DFT results

We ran r2SCAN on r2SCAN+rVV10 geometries on the reaction B-O + NH3 → B-NH2 + H-O of one molecule with one B-O bond in amorphous Si<sub>30</sub>B<sub>8</sub>O<sub>72</sub> (borosilicate glass, 4 B : 15 Si) (one scissile bond (1.36 Å, chosen for a low TS), attacked B center bound to 3 O, leaving-group O to 1 B and 1 Si at 141° to the scissile bond) (remark: the same calculation in r2SCAN+rVV10 missed its lab check on reaction energies; the glass is a bond-switching model) and found that its reaction energy ΔE referenced to the isolated molecule and the bare glass, negative if favorable is -0.09 eV.
When SiCl(ads) + H(ads) → HCl(ads) + Si(ads) on Si-terminated CoSi<sub>2</sub>(111) is calculated with rev-vdW-DF2 (remark: not checked against measurements), the Δ<sub>r</sub>E for separately adsorbed species is 1.33 eV.
When the reaction Hf(NMe2)4 → C8H23HfN4* + H* (by C-H scission; Hf(NMe2)4 = tetrakis(dimethylamido)hafnium) at a full inhibitor layer of aniline (bound by aniline → C6H6N* + ½ H2; 4.3 per nm²), less one molecule per cell, on clean (110) surface of NiAl (0.92 nm² of surface per supercell) is calculated with optB88-vdW//r2SCAN+rVV10 (remark: not checked against measurements; a product has no bond to the surface, and might desorb), the final-state energy with products adsorbed, relative to reactants at infinite separation is -0.37 eV.
We ran PBE0-D3(BJ) on r2SCAN+rVV10 geometries on the reaction Si-C + H2O → Si-OH + H-C of one molecule with one Si-C bond in non-crystalline SiBCN with 8 atom % H (represented by Si<sub>28</sub>B<sub>24</sub>N<sub>54</sub>C<sub>8</sub>H<sub>10</sub>) (lowest value found among bonds of this type) (remark: the same calculation in r2SCAN+rVV10 missed its lab check on reaction energies; the glass is a bond-switching model; this glass's gap and easiest reactions may be those of defects) and found that its reaction energy ΔE referenced to the isolated molecule and the bare glass, negative if favorable is -1.45 eV.
When the reaction Si-CH3 + H2S → Si-SH + CH4 of one molecule with one Si-CH3 bond in hydrogenated amorphous silicon carbonitride (SiCN:H) with 39% H (modelled as Si36N22C28H54) (at one 1.88 Å bond picked for a low transition state, with the attacked Si bonded to 1 N and 3 C, and the leaving C to 3 H and 1 Si at angles of 106°, 112° and 116° to the bond) is calculated with r2SCAN on r2SCAN+rVV10 geometries (remark: the same calculation in r2SCAN+rVV10 missed its lab check on reaction energies; the glass is a bond-switching model), the reaction energy (relative to the gas-phase molecule and pristine glass, by-product in the gas phase, negative if exothermic) is -0.81 eV.
We ran rev-vdW-DF2 on the elementary step SiCl<sub>2</sub>I<sub>2</sub>* → SiClI<sub>2</sub>* + Cl* over the silicon-terminated (021) facet of C49-phase TiSi<sub>2</sub> (axis convention a < c < b) (remark: not checked against measurements; the surface itself rearranges; an adsorbate has partly split) and found that its Δ<sub>r</sub>E for separately adsorbed species is -1.52 eV.
When the dissociation of Al(N(CH<sub>3</sub>)<sub>2</sub>)(C<sub>2</sub>H<sub>5</sub>)<sub>2</sub>* into Al(C<sub>2</sub>H<sub>5</sub>)<sub>2</sub>* and N(CH<sub>3</sub>)<sub>2</sub>* on Al-terminated Al<sub>3</sub>Ta(110) is calculated with r2SCAN+rVV10//rev-vdW-DF2 (remark: this method puts whole depositions too far uphill), the Δ<sub>r</sub>E for separately adsorbed species is 0.50 eV.
We ran HSE06-D3(BJ)//r2SCAN+rVV10 on the reaction [C2H3O2]* + HfCl4 → Cl* + [C2H3O2]HfCl3 at a full inhibitor layer of acetic acid (bound by AcOH + OH* → C2H3O2* + H2O; 3.4 per nm²), less one molecule per cell, on native oxide of tungsten, modeled as amorphous WO<sub>3</sub> with 4.1 OH per nm² (1.46 nm² of surface per supercell) (remark: not checked against measurements; in the adsorbed product the ligand only bridges to the surface; one patch of a glass that a learned potential made) and found that its final-state energy with products adsorbed, relative to reactants at infinite separation is -0.39 eV.
We ran RPBE//r2SCAN+rVV10 on the reaction CH3* + H* → CH4(g) (recombinative desorption) at two neighbouring rebonded atoms at a step's foot (Si-CH3 and Si-H) on otherwise Cl-covered Si(001)-2×1 with rebonded SB steps (4.73 nm² cell) (remark: not checked against measurements; a state with two lone dangling bonds may have a lower, spin-polarized form) and found that its reaction energy including product desorption is 1.77 eV, its energy change of reaction up to the adsorbed products is 1.94 eV and its energy required to desorb the gaseous product is -0.17 eV.
When Mo(OH)Cl<sub>4</sub>* → MoOCl<sub>4</sub>* + H* on the Si-terminated (10-11) surface of hexagonal MoSi<sub>2</sub> is calculated with RPBE//rev-vdW-DF2 (remark: this method puts whole depositions too far uphill; the surface itself rearranges), the Δ<sub>r</sub>E for separately adsorbed species is -0.44 eV.
We ran r2SCAN+rVV10//rev-vdW-DF2 on the reaction AlCpCl2* → AlCpCl* + Cl* on Al/Ir-terminated IrAl(110) (remark: this method puts whole depositions too far uphill) and found that its Δ<sub>r</sub>E for separately adsorbed species is 0.01 eV.
When the reaction Ir(cyclo[CCH2CH2CHCHCH2CH2CH])(EtCp)* → Ir(EtCp)* + cyclo[CCH2CH2CHCHCH2CH2CH]* on Ir(111) is calculated with RPBE//rev-vdW-DF2 (remark: this method puts whole depositions too far uphill), the Δ<sub>r</sub>E for separately adsorbed species is -0.43 eV.
We ran RPBE//rev-vdW-DF2 on the dissociation of BH<sub>2</sub>N(C(CH<sub>3</sub>)(NCH(CH<sub>3</sub>)<sub>2</sub>))(CH(CH<sub>3</sub>)<sub>2</sub>)* into BHN(C(CH<sub>3</sub>)(NCH(CH<sub>3</sub>)<sub>2</sub>))(CH(CH<sub>3</sub>)<sub>2</sub>)* and H* on the Cu(111) surface (remark: not checked against measurements) and found that its Δ<sub>r</sub>E for separately adsorbed species is 0.17 eV.
When the reaction H* + H* → H2(g) (recombinative desorption) at neighbouring atoms of two dimers in one row (Ge-H and Ge-H) on otherwise clean Si(001)-(2×1) surface (slab model with a 2.36 nm² lateral cell) is calculated with r2SCAN+rVV10 (remark: not checked against measurements; a state with two lone dangling bonds may have a lower, spin-polarized form), the reaction energy including product desorption is 1.22 eV, the energy change of reaction up to the adsorbed products is 1.15 eV and the energy required to desorb the gaseous product is 0.07 eV.
When the etch step (*N)SiF3 + H(g) → *NH + SiF3(g) (H• breaking the last Si-N back bond, from the N side; once the site has reacted with 2 HF) on amorphous Si<sub>3</sub>N<sub>4</sub> with F and NH surface densities of 4.3 and 4.3 nm⁻², respectively (at a site with one Si that starts bonded to F at 1.57, F at 1.58, F at 1.58 and N at 1.67 Å, whose 1.67 Å bond breaks, 1.16 nm² cell) is calculated with rev-vdW-DF2//r2SCAN+rVV10 (remark: not checked against measurements; its edge-sharing tetrahedra may be unusually reactive; one patch of a glass that a learned potential made; one site of one small amorphous model; the surface is metastable, as it has a lower form), the energy of the separated products relative to the separated reactants is 0.28 eV, the reaction energy from separated reactants to adsorbed products is -0.44 eV and the E<sub>des</sub> of the gaseous product is 0.72 eV.
When the reaction Pt(CH3)* + H* → Pt* + CH4* on Si-terminated PtSi(011) (axes b < a < c) is calculated with r2SCAN+rVV10//rev-vdW-DF2 (remark: this method puts whole depositions too far uphill), the Δ<sub>r</sub>E for separately adsorbed species is 0.78 eV.